First-principles data

| Crystal | Symmetry | Case | Functional | Remark | Result |
|---|---|---|---|---|---|
| rhombohedral NiRh3Ca2 | R-3m | +2% axial strain along [1-100] at fixed cross-section | GGA-PBEsol | - | computed electronic band gap 0.00 eV |
| rhombohedral BiMgO3 | R-3 | (10-10) plane strained biaxially by +2%, remaining dimensions unchanged | GGA-PBEsol | without LO-TO splitting | maximum zone-center phonon frequency (no LO-TO splitting) 503 1/cm |